First-principles data

C12H18BBrN3P (P-1)
functional: r²SCAN+rVV10
volume: 10.0 A^3/atom

MgGaAlTeSe3 (No. 1)
functional: r²SCAN + spin-orbit coupling
magnitude of the valence-band spin splitting: 7 meV
spin-splitting coefficient αVB: 0.12 eV Å
CB spin splitting: 0.00 meV
spin-splitting coefficient α for conduction electrons: 0.14 eV Å

LaMgPt2Ga2 (P-3m1)
functional: DFT-r2SCAN
ε2 at 3 eV excluding the intraband (Drude) term: 12
ε2 at 5 eV excluding the intraband (Drude) term: 8.0

LiAg2Cl6 (No. 14)
functional: r²SCAN+rVV10
plasma energy ħω_p: 1.44 eV
rms band velocity at the Fermi level: 1.90 ×10⁵ m/s
product of resistivity and mean free path: 49.4 ×10⁻¹⁶ Ω m²
smallest principal plasma frequency: 0.66 eV
largest principal plasma frequency: 1.86 eV
electrical resistivity times electron mean free path (ρ·λ) for transport along the best axis: 32.9 ×10⁻¹⁶ Ω m²

MnCo2ZnC (No. 123)
functional: DFT-r2SCAN
reflectance at 450 nm: 50 %
reflectance at 550 nm: 49 %
reflectance at 633 nm: 48 %
reflectance at 650 nm: 48 %

Ca2Zn2Bi3 (No. 12)
functional: r²SCAN+rVV10
average partial charge on calcium by Bader partitioning: 1.39 e
average partial charge on zinc by Bader partitioning: 0.19 e
average partial charge on bismuth by Bader partitioning: -1.06 e

Cu4In (No. 87)
functional: DFT-r2SCAN
reflectance trough wavelength: 540 nm
reflectance at the dip: 42 %

SrMg4In8 (No. 139)
functional: DFT-r2SCAN
ε2 at 3 eV excluding the intraband (Drude) term: 8.7
ε2 at 5 eV excluding the intraband (Drude) term: 1.7